First-principles data

We ran r²SCAN + transition-state theory with r²SCAN vibrations on AlHf (space group Cmcm) (stoichiometric crystal) (remark: this method missed its lab check on diffusion in compounds; a lower path may exist) and found that its activation energy for net-transport (non-tracer) diffusion of Hf along the c axis at 300 °C is 4.32 eV, its log₁₀ of the c-axis Hf diffusivity for net mass transport (not the tracer diffusivity) in cm²/s at 100 °C is -59.4, its log₁₀ of the c-axis Hf diffusivity for net mass transport (not the tracer diffusivity) in cm²/s at 300 °C is -39.1, its log₁₀ of the c-axis Hf diffusivity for net mass transport (not the tracer diffusivity) in cm²/s at 400 °C is -33.5, its D0,c(Hf), net-transport diffusivity, not tracer is 0.07 cm²/s and its c-axis diffusion activation volume of Hf for net transport, not tracer diffusion is 0.69 atomic volumes.